First-principles data

## Si(100)-(2×1), with one NH2 and one H on each dimer, and every NH2 on the same side of the row, band of the Si-H stretch of SiH bonded to three Si (one mode per cell) at the reacting site before the step N-H* + SiMe3(NMe2) → N-SiMe3* + HNMe2, 1.2 nm² cell
PBEsol results
remark: not checked against measurements; rough, from few k-points
IR intensity per cell summed over both in-plane directions: 38 km/mol

## substitutional B at the Al site 4.2 Å below the Al/Ru-terminated RuAl(110) surface
rev-vdW-DF2 results
remark: this method missed its lab check on pure metals
E_form(B_Al) with respect to BH₃(g) − 3/2 H₂(g) and solid Al: 0.92 eV

## gaseous Hdmap, 10 Pa in 100 Pa of N2, Hdmap: 1-dimethylamino-2-propanol
unimolecular rate theory on CCSD(T)//PBE0-D3(BJ) results
remark: the same calculation in ωB97M-V missed its lab check on main-group rates; faster routes may be missing
log k upper limit (base 10, k in s⁻¹) for total one-step unimolecular decomposition at 100 °C: -25.5
log k upper limit (base 10, k in s⁻¹) for total one-step unimolecular decomposition at 200 °C: -16.0
log k upper limit (base 10, k in s⁻¹) for total one-step unimolecular decomposition at 300 °C: -9.6
log k upper limit (base 10, k in s⁻¹) for total one-step unimolecular decomposition at 400 °C: -5.0
temperature at which the maximum estimate of the total one-step unimolecular dissociation rate reaches 0.01 s⁻¹: 490 °C

## SiBr3 adsorbed on Si-terminated TiSi(210) (axes b < c < a)
rev-vdW-DF2 results
remark: some starts fell apart, so it may be short-lived
d_min(Br–Ti), adsorbate Br to surface Ti: 2.66 Å
d_min(Si–Ti), adsorbate Si to surface Ti: 2.49 Å
maximum Br-Si bond length within the adsorbate: 2.48 Å

## gas-phase reaction LaCp3(NH3) → LaCp3 + NH3
ωB97M(2)//PBE0-D3(BJ) results
remark: not checked against measurements
DH_298 (bond dissociation enthalpy): 78.0 kJ mol⁻¹

## a-In–Ga–Zn–O with cation ratio In:Ga:Zn = 1:1:4, defect-free, melt-quenched sample 1
LAK ΔSCF on r2SCAN geometries results
remark: such values missed their lab check; a learned potential made the glass
change in the mean O 1s − In 3d binding energy difference relative to crystalline In₂O₃: 0.13 eV
shift of the average ΔBE (O 1s − Ga 2p) from its value in crystalline β-Ga₂O₃: -0.16 eV
change in the mean O 1s − Zn 2p binding energy difference relative to crystalline ZnO: -0.39 eV

## sixfold-coordinated site on the α-AlF₃ (011̄2) surface, ligand transfer F* + CCl4 → Cl* + CFCl3, which hands Cl to a top Al atom (originally bonded to 6 F), 1.92 nm² surface cell
r2SCAN+rVV10 results
zero-point energy contribution to the adsorption energy prior to reaction: 0.03 eV
ZPVE correction to ΔE_rxn (separated products relative to separated reactants): 0.02 eV

## elementary step SiH₃F* → SiH₂F* + H* over the silicon-terminated (021) facet of C49-phase TiSi₂ (axis convention a < c < b)
r2SCAN+rVV10//rev-vdW-DF2 results
remark: not checked against measurements
ΔE_rxn (species adsorbed separately): -1.11 eV

## lone chromium atom on a free-standing one-layer 1T-SnS₂ membrane with two S vacancies, one in each face and as near each other as possible, at the energy maximum along the penetration reaction coordinate
r2SCAN+rVV10 results
E_def of the sheet: 2.74 eV

## amorphous InGaZnO4 with 6.9 OH per nm², surface O atom (bonded to H and 2 Zn, and to Mg of the adsorbate; 1.8 Å below the adsorbate-free surface's top heavy atom) beside the adsorbed product of the step O-H* + O-Mg(C5H5)* → (O)2Mg* + CpH (earlier: MgCp2 binds at O-H and loses Cp as CpH), coverage 0.86 per nm²
PBEsol ΔSCF on r2SCAN+rVV10 geometries results
remark: its lab check passed, but had no case like this; one small patch, and a learned potential made the glass; the surface is metastable, as it has a lower form; the product may have lower forms
O 1s BE (vs. E_vac of the adsorbate-free surface, one-point calibration to experiment): 537.18 eV
O 1s core-level shift with respect to the substrate line: 2.54 eV

## wurtzite AlN with Y on 8.33% of the cation sites, (0001) film at +3% biaxial strain, one quasi-random Al44Y4N48 cell, single domain
r2SCAN+rVV10 results
remark: not checked against measurements
C11: 313 GPa
C12: 106 GPa
C13: 109 GPa
C33: 258 GPa
C44: 122 GPa

## splitting of TiI(g) into atomic titanium and atomic iodine
r2SCAN-D4//ωB97X-D3(BJ) results
remark: not checked against measurements; includes a large, rough spin-orbit shift; a ground state's spin is unsure
bond dissociation energy D_0: 3.75 eV

## ferroelectric t-KNbO₃(001) (P4mm) between (001)-oriented iridium plates with no voltage across them, 17 cation planes thick, ending in KO, fcc Ir strained to fit the film, abrupt single-domain model, planes counted from the interface that the polarization points away from
r2SCAN+rVV10 results
remark: not checked against measurements
out-of-plane polar cation–anion displacement in cation layer 13: 0.08 Å
out-of-plane polar cation–anion displacement in cation layer 14: 0.14 Å
out-of-plane polar cation–anion displacement in cation layer 15: 0.06 Å
out-of-plane polar cation–anion displacement in cation layer 16: 0.17 Å
out-of-plane polar cation–anion displacement in cation layer 17: -0.27 Å

## the gas-phase dissociation ZnCl(O2CH) → ZnCl + O2CH
ωB97M-V//ωB97X-D3(BJ) results
remark: not checked against measurements
bond dissociation energy D_0: 4.46 eV

## gas-phase dissociative ionization e⁻ + HfCp2Cl2 → HfCp2Cl + Cl⁺ + 2 e⁻
B2GP-PLYP-D3(BJ)//ωB97X-D3(BJ) results
remark: not checked against measurements
0 K thermochemical threshold energy: 17.60 eV

## cubic SrTiO₃ [Pm3̄m, cubic], La substituting for Ti
DD-RSH-CAM results
remark: less sure for a partly filled d or f shell; this method missed its lab check
charge-state transition level (-1/+1) referenced to the VBM: 1.45 eV
charge-state transition level (-1/+1) under the CBM: 2.82 eV